trigonal TiSnS4 [P-3m1], (0001) plane strained biaxially by -0.8%; LDA (remark: without LO-TO splitting); ω_max(Γ): 379 cm-1